Ta2MoN3 [Pmc21], (110) surface, 8.2 Å film / PBEsol / DOS within ~0.2 eV of EF: 0.412 states/eV per atom
orthorhombic Zr5FePt2 intermetallic [#55], (100) surface, 7.2 Å film / PBEsol / DOS within ~0.2 eV of EF: 0.706 states/eV per atom
V3PN [Cmcm] / vdW-DF3-opt1 / DOS within ~0.2 eV of EF: 0.741 states/eV per atom
SrAuAg2 [R3m] / LDA / DOS within ~0.2 eV of EF: 0.333 states/eV per atom / mean Fermi velocity ⟨vF⟩: 8.032 10⁵ m/s / polycrystalline shear modulus in the Voigt-Reuss-Hill approximation: 27.21 GPa / aggregate Young's modulus Y (VRH): 71.31 GPa / C11: 136.4 GPa / C12: 63.14 GPa
hexagonal Mg4Zn3 intermetallic [#176], (0001) surface, 9.2 Å film / PBEsol / DOS within ~0.2 eV of EF: 0.361 states/eV per atom
cubic Ti3In intermetallic [#225] / v2-sregTM / DOS within ~0.2 eV of EF: 1.107 states/eV per atom / mean Fermi velocity ⟨vF⟩: 2.199 10⁵ m/s / spin polarization around the Fermi energy: -18.18 % / largest local spin magnetic moment μ_spin: 1.115 μ_B
hexagonal LaRuIn intermetallic [#189], (10-10) surface, 6.4 Å film / vdW-DF-cx / DOS within ~0.2 eV of EF: 0.484 states/eV per atom
Ru3Co [P63/mmc], (0001) surface, 8.3 Å film / MS0 / DOS within ~0.2 eV of EF: 1.041 states/eV per atom